Simulation summary

- Sb2 Si1 Ti1 Zr4 in I4/mcm: r2SCAN formation energy per atom -0.86 eV/atom
- Li1 Pu1 S2 in R-3m: r2SCAN formation energy per atom -1.91 eV/atom
- Ba3 Rh4 Zn4 in I-43m: r2SCAN formation energy per atom -0.42 eV/atom
- Ga2 Hf1 Mo2 in P4/mbm: r2SCAN formation energy per atom -0.29 eV/atom
- Nb5 Pd1 Pt4 in P4/mmm: r2SCAN formation energy per atom -0.63 eV/atom
- Bi1 F11 Mo2 in Ibam: r2SCAN+U formation energy per atom -2.66 eV/atom
- Co1 Cu1 Pd2 in P4/mmm: r2SCAN formation energy per atom -0.03 eV/atom
- Pd12 V1 Zr3 in P4/mmm: r2SCAN formation energy per atom -0.70 eV/atom
- Br4 H1 K5 in I4/mmm: r2SCAN+rVV10 formation energy per atom -1.62 eV/atom
- In1 Sn3 Sr4 in Pmm2: r2SCAN formation energy per atom -0.76 eV/atom
- Nb1 Pd1 Te2 in P2_1/c: r2SCAN+rVV10 formation energy per atom -0.49 eV/atom
- Au2 In5 La4 in P2/m: r2SCAN formation energy per atom -0.69 eV/atom
- Cs2 Cu1 S4 V1 in Fddd: r2SCAN+rVV10 formation energy per atom -1.25 eV/atom
- Sr2Rh12Si7 in P-6: r2SCAN formation energy per atom -0.88 eV/atom
- LiCr2P3O10 in P21/m: r2SCAN+U formation energy per atom -2.38 eV/atom
- Ba1 Br6 Cs2 Li2 in C2/m: r2SCAN+rVV10 formation energy per atom -1.99 eV/atom